{"compound": "La2 O9 Sc2 Y2", "space_group": "P3m1", "method": "DFT-r2SCAN", "electron effective mass [m_0]": 1.59}
{"compound": "Ga4 In2 S3 Se3", "system": "sheet, uniaxial ε = +6% along the shortest lattice translation", "method": "r2SCAN+D3(BJ)", "electron effective mass [m_0]": 0.23}
{"compound": "Ga1 In1 O3", "space_group": "R-3", "system": "+1.6% biaxial strain in (0001), no Poisson relaxation", "method": "DFT-PBEsol", "electron effective mass [m_0]": 0.16}
{"compound": "Cd2 Ge1 Mg1 O4", "space_group": "Amm2", "method": "DFT-PBE", "remark": "doubtful: the gap is so narrow that the bands may be inverted", "electron effective mass [m_0]": 0.24}
{"compound": "O2 Sn1 Zn1", "space_group": "P4mm", "method": "DFT (LDA)", "remark": "doubtful", "electron effective mass [m_0]": 0.34}
{"compound": "Br6 Pb1 Ti1", "system": "sheet", "method": "GLLB-SC", "electron effective mass [m_0]": 4.12}
{"compound": "As1 Ge2 Sb1 Te5", "space_group": "P3m1", "system": "+1.5% biaxial strain in (0001), no Poisson relaxation", "method": "rev-vdW-DF2", "remark": "doubtful: the gap is so narrow that the bands may be inverted", "electron effective mass [m_0]": 0.09}
{"compound": "ZrTi3O8", "space_group": "P2/m", "system": "-3% biaxial strain in the (100) plane", "method": "GFN1-xTB (tight binding)", "remark": "doubtful", "electron effective mass [m_0]": 1.57}
{"compound": "yttrium niobate (YNbO4)", "space_group": "Cmmm", "method": "DFT-PBE", "electron effective mass [m_0]": 0.90}
{"compound": "antimony selenoiodide (SbSeI)", "space_group": "Pnma", "system": "uniaxial strain ∥ [100]: +1%, transverse dimensions constant", "method": "PBEsol+D3(BJ)", "electron effective mass [m_0]": 0.25}
{"compound": "cubic cesium lead bromide", "system": "uniaxial strain ∥ [111]: +1.6%, transverse dimensions constant", "method": "GLLB-SC", "electron effective mass [m_0]": 0.26}
{"compound": "O5 Sn1 W1", "space_group": "Pm", "system": "ε_biax = +2.25% in the (010) plane", "method": "rSCAN", "remark": "doubtful", "electron effective mass [m_0]": 1.00}
{"compound": "CaSnS2", "space_group": "R-3m", "method": "DFT-PBEsol", "electron effective mass [m_0]": 0.26}
{"compound": "Ga2 Ge1 O7 Si1", "space_group": "Cm", "method": "DFT-PBE", "electron effective mass [m_0]": 0.32}
{"compound": "O2 Sc2 Se1", "space_group": "I4/mmm", "method": "DFT (LDA)", "electron effective mass [m_0]": 3.34}
{"compound": "ordered Ge0.5Si0.5O2", "space_group": "P2_1", "system": "at the lattice parameters of SnSiO4", "method": "DFT-PBE", "electron effective mass [m_0]": 0.64}